Simulation summary

At the r²SCAN+rVV10 level, a restructured form of adsorbate-free β-Si3N4(0001) with 1.3 nm⁻² substitution sites, each 2 N → 3 O (A = 1.50 nm² per surface cell) (remark: a rebuilt layer, which a real surface needn't reach) shows a change in the vacuum level from the unmodified surface, with potentials aligned deep in the slab of 0.26 eV.
At the HSE06 level, a Zn–Cl defect pair (Zn(Al)–Cl(O)) in alpha-Al2O3 (R-3c) (charge +1, spin 1/2, about C1 symmetry, nucleus: O with 4 Al at 1.88 to 2.05 Å, 2.39 Å from the atom with the most spin) shows a l = 1 component of the spin population in the atom's PAW sphere of 0.159 electrons.
At the r²SCAN level, a Zn atom (bonded to 5 O; 2.78 Å from the defect) at interstitial H (charge +1; as a hydroxyl; nearest metals Zn at 2.4 Å, Zn at 2.5 Å, Zn at 2.5 Å, Zn at 2.6 Å and Zn at 2.8 Å) in amorphous oxide of Ga and Zn in the atomic ratio 1:5 (remark: not checked against measurements; a learned potential made the glass; includes a lasting rearrangement of the glass; without the cell's charged background, about 0.2 eV higher per unit of positive charge; with the core hole its sign may differ) shows a Zn 1s binding energy shift in the initial-state approximation, relative to the Zn mean in the pristine film of -0.07 eV and an initial-state zinc 1s core-electron binding energy minus that of the same atom without the defect of 0.12 eV.
At the HSE06 level, N-on-O substitutional defect near the amorphous Al2O3/amorphous InGa3Zn2O8 heterointerface (layer: amorphous Al2O3, distance from interface 1: 0.7 Å, bonded atoms: 3 Al) (remark: one site in one model; includes a wider rearrangement of the stack; not converged with the cell's size; an unsure charge correction; this method missed its lab check) shows an ε(+4/+1) − E_VBM, a-Al2O3 of 1.19 eV and a depth of the (+4/+1) defect level below the conduction band edge of amorphous Al2O3 of 4.25 eV.
At the LAK on r²SCAN geometries level, an H atom (neighbours Ga at 1.59 Å (which has 3 O), Zn at 1.92 Å (4 O); nearest O at 2.54 and 2.72 Å) at an O vacancy holding one H (charge +1; as H on metal; the missing O was bonded to 2 Ga and 1 Zn; nearest metals Ga at 1.7 Å, Zn at 2.0 Å, Ga at 2.5 Å, Zn at 2.9 Å and Ga at 3.1 Å) in amorphous oxide of Ga and Zn in the atomic ratio 2:1 (remark: such values missed their lab check, which had only other elements; a learned potential made the glass; includes a lasting rearrangement of the glass) shows a C_Q(²H) of 0.076 MHz and an electric-field-gradient (EFG) asymmetry η of 0.25.
According to LAK on r²SCAN+rVV10 geometries, 2H-stacked WS2 (P63/mmc) in which ruthenium substitutes for 4.17% of the tungsten atoms (impurity density 7.7×10²⁰ cm⁻³) (no SOC, bulk layered, periodic neutral dopants at the undoped r2SCAN+rVV10 lattice constants, mm2 site) (remark: not checked against measurements; another form is close in energy, and other methods may prefer it; one dopant per cell can't show mixed charge states) has a free carriers per dopant in the host bands of 0.00.
According to LC-ωPBE-D3(BJ)/SMD//B3LYP-D4, aqueous-phase scission of the silicon–oxygen bond in Si(OSiH3)(OH)2-OSiH3 (a molecular model for SiO2) by H3PO4 (3 additional explicit water molecules, 1 M etchant, associative mechanism) (remark: this method missed its lab check) has a ΔG‡(TS1) vs. separated reactants (Si–O formation + H transfer, 25 °C) of 56.4 kJ mol⁻¹.
At the r²SCAN+rVV10 level, the reaction Si-H + CH3OH → Si-OCH3 + H2 of one molecule with one Si-H bond in hydrogenated amorphous silicon, with 10% H (modelled as H12Si108) (at one 1.5 Å bond picked for a low transition state, with the attacked Si bonded to H at 1.50, Si at 2.35, Si at 2.45 and Si at 2.49 Å, and the leaving H to 1 Si, in the product) (remark: a learned potential made the glass) shows an internuclear distance r between the attacked silicon and the oxygen of the attacking molecule of 1.68 Å.
At the level of a mean-field microkinetic model on r²SCAN+rVV10//rev-vdW-DF2 (worse than guessing on published processes), thermal ALD MoSi2 from MoCl4 + SiH4 (in that order) on Mo/Si-terminated tetragonal MoSi2(110) (doses: 10 Pa for 2 s then 100 Pa for 10 s, with 5 s purges) (remark: this model missed its lab check; self-limited growth; the amount may depend on the film's assumed reach; the outcome rests on a by-product's vapour pressure, which is very unsure) shows a net Mo deposition per ALD cycle at 400 °C of 18 atoms/nm² and a net Si deposition per ALD cycle at 400 °C of 36 atoms/nm².
According to r²SCAN ΔSCF on r²SCAN+rVV10 geometries, a surface O atom (bonded to 4 La; 3.4 Å below the adsorbate-free surface's top heavy atom) beside reacted ClF3 (split into ClF2 (on La) and F (on La)) on hydroxylated hexagonal La2O3(0001) (10.0 OH/nm²) (at a coverage of 0.83/nm²) (remark: its lab check passed, but had no case like this; one of several forms of this termination; the surface is metastable, as it has a lower form; other products may be lower; a little less sure, as it converged slowly) has an O 1s core ionization energy (relative to the vacuum level of the surface with no adsorbate, calibrated using one experimental peak) of 531.80 eV.
At the transition-state theory with Eckart tunneling on ωB97M-V//ωB97X-D3(BJ) level, BH(CH3)2 + H2 → BH2CH3 + CH4 (gas-phase protonolysis) (remark: this method missed its lab check on rates) shows a log10 rate constant (cm3 molecule-1 s-1, 100 °C, high-P limit) of -26.7, a log10 rate constant (cm3 molecule-1 s-1, 200 °C, high-P limit) of -23.7, a log10 rate constant (cm3 molecule-1 s-1, 300 °C, high-P limit) of -21.8 and a log10 rate constant (cm3 molecule-1 s-1, 400 °C, high-P limit) of -20.4.
According to ωB97M-V/SMD//B3LYP-D4, the second transition state in the aqueous cleavage of the Ge-Ge bond of GeH(OH)2-GeH3 (a cluster model of germanium) by NH2O⁻ (3 further explicit waters, etchant at 1 mol/L, associative path; at this point: Ge-Ge breaks) has a Ge(central)–Ge(leaving) Wiberg index of 0.24, an intrinsic atomic orbital (IAO) charge on the Ge center of 1.39 e and a q_IAO(leaving Ge) of -0.35 e.